First-principles data

compound	method	remark	φ_Bn [eV]	φ_Bp [eV]	measured
Fm-3m Cu(111) on Fd-3m Si(110), fit 4	r²SCAN+rVV10 with HSE06 band edges	this method failed a lab check: a barrier's change between two metals on one substrate	0.641	0.475	Cu on Si: Schottky barrier for electrons 0.58 eV (n-type, typical value), Schottky barrier for holes 0.46 eV (p-type, etched surface)
ZrGe2 on Ge(111)	r²SCAN with HSE06 band edges	-	0.481	0.171	-
I4/mcm Nb5Ge3(110) on Fd-3m C(110)	r²SCAN+rVV10 with HSE06 band edges	this method failed a lab check: a barrier's change between two metals on one substrate	4.41	0.891	-
C2/m NbAs2(20-1) on R32 Ga7Te10(01-12)	r²SCAN+rVV10 with HSE06 band edges	this method failed a lab check: a barrier's change between two metals on one substrate	0.858	0.629	-
film of monoclinic HfTe3(001) on orthorhombic BaB2Se6(001)	r²SCAN+rVV10 with HSE06 band edges	this method failed a lab check: a barrier's change between two metals on one substrate	1.69	0.899	-
Pd/BP(001) Schottky junction	r²SCAN with HSE06 band edges	this method failed a lab check: a barrier's change between two contacts on one III–V crystal; this method failed a lab check: a barrier's change between two nitrides or other such compounds on Si or Ge	1.50	0.442	-
ZrGe2/Si(110) Schottky junction	r²SCAN with HSE06 band edges	-	0.408	0.711	-
film of cubic Mo(110) on orthorhombic Gd3NbO7(100)	r²SCAN+rVV10 with HSE06 band edges	this method failed a lab check: a barrier's change between two metals on one substrate; 4f levels left out	0.705	3.55	-